PBE0-D3(BJ)//ωB97X-D3(BJ) run on the gas-phase oxidative addition Ru(C2H5)Cp(CO) + CH4 → RuH(C2H5)(CH3)Cp(CO) (remark: the same calculation in ωB97M-V missed its lab check on activation energies; a lower saddle may exist) finished: transition-state enthalpy at 298 K (relative to the separated reactants, singlet path, step 1 of 2) = 58.1 kJ/mol
CCSD(T)//ωB97X-D3(BJ) run on bimolecular gas-phase addition step NH₃ + MoO₂Cl₂ → Mo(NH₂O)(OH)Cl₂ (remark: not checked against measurements; spin-contaminated; part of the path wasn't followed, so the barrier may be higher; its basis overbinds saddles with such heavy atoms, so the barrier is probably too low) finished: transition-state enthalpy at 298 K (relative to the separated reactants, singlet path, step 1 of 2) = 261.1 kJ/mol